Simulation summary

rhombohedral francium potassium vanadium fluoride Fr2KV3F12 [R-3] | r²SCAN+U | site moments (V) 1.51 μB
cubic chromium vanadium oxide CrV2O7 [Pa-3] | r²SCAN+U | site moments (Cr) 1.68 μB | site moments (V) 0.07 μB
tetragonal AmAtO [P4/nmm] | r²SCAN+rVV10 | site moments (Am) 5.44 μB | site moments (O) -0.08 μB | site moments (At) -0.03 μB
ScZrCo2 [P4/mmm] | r2SCAN | site moments (Sc) -0.31 μB | site moments (Zr) -0.31 μB | site moments (Co) 1.31 μB
VFe2Pd8 [C2/m] | r2SCAN | site moments (V) -1.98 μB | site moments (Fe) 3.45 μB
tetragonal FeIr6Ga intermetallic [P4/mmm] | r2SCAN | site moments (Fe) 3.21 μB
cubic barium lutetium chromium oxide Ba2LuCrO6 [Fm-3m] | r²SCAN+U | site moments (Cr) 1.02 μB | site moments (O) -0.03 μB
rhombohedral potassium cerium silver sulfide K4Ce3AgS8 [R-3m] | r²SCAN+rVV10 | site moments (Ce) 0.40 μB
elpasolite CeCl6Cs2Li | r²SCAN+U | site moments (Ce) 0.99 μB
triclinic MnNi4Pt7 intermetallic [P-1] | r2SCAN | site moments (Mn) 3.92 μB
PtAlCrO6 [P42nm] | r2SCAN | site moments (Pt) -0.17 μB | site moments (Cr) 1.52 μB
trigonal cesium copper nickel chloride CsCu2NiCl8 [P-3] | r²SCAN+U+rVV10 | site moments (Cu) 0.64 μB | site moments (Ni) -1.56 μB
tetragonal Y5Pt2In intermetallic [I4/mcm] | r2SCAN | site moments (In) 0.03 μB
monoclinic O5PRh [C2/c] | r2SCAN | site moments (Rh) 0.50 μB
RhGeO4 [I41md] | r2SCAN | site moments (Rh) 0.47 μB
KAg2CrCl6 [R3] | r²SCAN+U+rVV10 | site moments (Cr) 2.76 μB